| Formula | Case | Method | Remark | Reaction energy (each species adsorbed separately) [eV] |
|---|---|---|---|---|
| splitting of adsorbed H2 into 2 adsorbed hydrogen atoms on the molybdenum (321) surface bearing 2.4 acetylacetonate groups per square nanometer | 1.67 nm² cell, acac: acetylacetonate | rev-vdW-DF2 | not checked against measurements; it may split as it lands | -1.14 |
| surface reaction Mo(NH3)(CO)6(ads) → Mo(CO)6(ads) + NH3(ads) on Mo/N-terminated β-Mo2N(001) | - | r2SCAN+rVV10//rev-vdW-DF2 | this method puts whole depositions too far uphill; the program warned about an electronic state | -2.00 |
| Ir(acac)(ads) → Ir(ads) + acac(ads) on Ir(100) | acac: acetylacetonate | RPBE//rev-vdW-DF2 | this method puts whole depositions too far uphill | 0.00 |
| HCl(ad) → Cl(ad) + H(ad) on the Si-terminated Mo3Si(110) slab pre-dosed with 8.9 C per nm² | in-plane cell area 1.35 nm² | rev-vdW-DF2 | not checked against measurements; the surface itself rearranges; may include a further rebuilding of the surface | -1.70 |
| decomposition of chemisorbed or physisorbed CH2N(CH2)CH2CH2N to surface-bound CH2N(CH)CH2CH2N and H on Co/Si-terminated CoSi2(110) | - | RPBE//rev-vdW-DF2 | not checked against measurements | 0.17 |
| cyclo[CH2CH2CHCHCHCHCHCH](ads) → cyclo[CH2CHCHCHCHCHCHCH](ads) + H(ads) on Al/Cu-terminated CuAl(001) (η2 phase, axes b < c < a) | - | rev-vdW-DF2 | not checked against measurements | 0.40 |
| the reaction Sc(CH3NC(CH3)NCH2)Cp2* → ScCp2* + CH3NC(CH3)NCH2* on Sc/Si-terminated ScSi(010) (axes c < a < b) | - | optB88-vdW//rev-vdW-DF2 | this method puts whole depositions too far uphill; an adsorbate's ring lies on the surface, and has nearly left its metal | 0.24 |
| the reaction AlH(CH3)2* → AlH(CH3)* + CH3* on Al/Ni-terminated NiAl(110) precovered with 5.3 CH3 per nm² | 0.94 nm² cell | RPBE//rev-vdW-DF2 | this method puts whole depositions too far uphill | 0.35 |